{"formula": "wurtzite beryllia", "sg": "P63mc", "case": "Rh(Be)", "xc": "r²SCAN", "QTAIM charge of the Rh atom with the defect in the +3 charge state [e]": 1.72, "QTAIM charge of the Rh atom with the defect in the +2 charge state [e]": 1.53, "QTAIM charge of the Rh atom with the defect in the +1 charge state [e]": 1.29, "QTAIM charge of the Rh atom with the defect in the 0 charge state [e]": 1.01, "QTAIM charge of the Rh atom with the defect in the -1 charge state [e]": 0.54, "QTAIM charge of the Rh atom with the defect in the -2 charge state [e]": -0.09}
{"formula": "ordered In0.5Al0.5P", "sg": "P-4m2", "case": "Rh(Al)", "xc": "r²SCAN", "QTAIM charge of the Rh atom with the defect in the +2 charge state [e]": 0.03, "QTAIM charge of the Rh atom with the defect in the +1 charge state [e]": 0.05}
{"formula": "ordered Hf0.5Zr0.5O2", "sg": "P21", "case": "Rh(Hf), an ordered alloy", "xc": "r²SCAN", "QTAIM charge of the Rh atom with the defect in the +3 charge state [e]": 1.93, "QTAIM charge of the Rh atom with the defect in the +2 charge state [e]": 1.96, "QTAIM charge of the Rh atom with the defect in the +1 charge state [e]": 1.83, "QTAIM charge of the Rh atom with the defect in the 0 charge state [e]": 1.66, "QTAIM charge of the Rh atom with the defect in the -1 charge state [e]": 1.39, "QTAIM charge of the Rh atom with the defect in the -2 charge state [e]": 1.07}